Simulation summary

isolated slab with 4 metal-atom layers built from bulk ferroelectric Pca21 HfO2 in the (001) orientation, polarization along c, 1 OH⁻ adsorbed on the positive surface and 1 H⁺ on the negative surface per 26 Å² cell by HSE06 on r2SCAN+rVV10 geometries (remark: not checked against measurements) → specific surface energy (mean of both faces, relative to the crystal and free H2O at 0 K) 1.3 J m-2, energy with respect to the bulk monoclinic (P21/c) phase and isolated H2O at 0 K 587.1 meV per cation, E_rel of the parent crystal (reference: bulk monoclinic P21/c) 72.4 meV per cation